With GLLB-SC, we obtain for InSeCl₇ in No. 1 (at 4 GPa) a calculated VBM–CBM gap of 4.9 eV.
Calculations on EuZn in No. 62 with HSE12s yield a calculated VBM–CBM gap of 0.0 eV.
Calculations on BeAs₂ in No. 15 (at 16 GPa) with r2SCAN yield a calculated VBM–CBM gap of 0.5 eV.
Calculations on Y₂Pt₄MgGa in No. 164 with LDA yield a calculated VBM–CBM gap of 0.0 eV.
Calculations on YPd₂Bi in No. 123 (P4/mmm order with 67% unlike pairs) with MGGAC yield a calculated VBM–CBM gap of 0.0 eV.
With PBEsol, we obtain for Al2PAs in R3m (-2.4% biaxial strain in the (10-10) plane, other dimensions held) a calculated VBM–CBM gap of 1.0 eV.
Calculations on YSc₂AlN₄ in No. 47 with r2SCAN yield a calculated VBM–CBM gap of 0.7 eV.
Calculations on AuTaBr₆ in No. 148 (at 8 GPa) with HSE06 yield a calculated VBM–CBM gap of 1.5 eV.